DFT results

## non-crystalline SiO2 with 4.1 surface OH groups per square nanometer, reaction O-[C8H11O2Si]* + MoCl5 → O-MoCl4* + [C8H11O2Si]Cl at a full inhibitor layer of trimethoxy(phenyl)silane (bound by SiPh(OMe)3 + H* → SiC8H11O2* + CH4O; 2.1 per nm²), 1.45 nm² supercell, gas pressure 10 Pa
transition-state theory on optB88-vdW//r2SCAN+rVV10 results
remark: not checked against measurements; an unconfirmed saddle; one patch of a glass that a learned potential made; the slab has a lower form; with estimated vibrations
common logarithm of the net per-site reaction rate in s⁻¹ at 250 °C, competition from other reactions ignored: -14.5
common logarithm of the net per-site reaction rate in s⁻¹ at 400 °C, competition from other reactions ignored: -11.5
common logarithm of the net per-site reaction rate in s⁻¹ at 550 °C, competition from other reactions ignored: -9.6

## CoAl(110) slab with one Si atom substituted at the Co site 4.1 Å below its Al/Co-terminated surface
rev-vdW-DF2 results
remark: this method missed its lab check on pure metals
formation energy of substitutional Si on the Co site, referenced to solid Si and ferromagnetic solid Co: 2.20 eV